First-principles data

Calculations on CuCoW (I4mm) with AM05 yield a density of states within about 0.2 eV of the Fermi level of 0.682 states/eV per atom and a mean Fermi velocity of 1.807 10⁵ m/s.
With optPBE-vdW, we obtain for GaPtNb (P-62m) a density of states within about 0.2 eV of the Fermi level of 0.693 states/eV per atom.
Calculations on PbLi$_8$ (I4/mmm) with vdW-DF-C09 yield a density of states within about 0.2 eV of the Fermi level of 0.409 states/eV per atom, an elastic constant C11 of 41.78 GPa, an elastic constant C12 of -3.20 GPa, an elastic constant C13 of 10.55 GPa, an elastic constant C33 of 38.35 GPa and an elastic constant C44 of 14.31 GPa.
With DFT-r2SCAN, we obtain for Ni$_5$Mn$_4$ (I4/mmm) (-3% biaxial strain parallel to (001)) (remark: not the ground state) a density of states within about 0.2 eV of the Fermi level of 0.668 states/eV per atom, a spin polarisation near the Fermi level of -50.53 % and a largest spin moment on one atom of 3.640 μB.
With DFT-HSE06, we obtain for MnFeZn4 (Immm) (+2.25% shear strain between [100] and [001]) a density of states within about 0.2 eV of the Fermi level of 0.224 states/eV per atom, a spin polarisation near the Fermi level of -28.48 % and a largest spin moment on one atom of 4.022 μB.
With DFT-r2SCAN, we obtain for AgNi$_5$Se (P4/mmm) a density of states within about 0.2 eV of the Fermi level of 0.994 states/eV per atom.
Calculations on ordered Sn$_{0.5}$Ge$_{0.5}$ (P-6m2) with rSCAN yield a density of states within about 0.2 eV of the Fermi level of 0.026 states/eV per atom.
With TM, we obtain for Bi$_2$AlSr (P4/mmm) a density of states within about 0.2 eV of the Fermi level of 0.412 states/eV per atom and a mean Fermi velocity of 8.354 10⁵ m/s.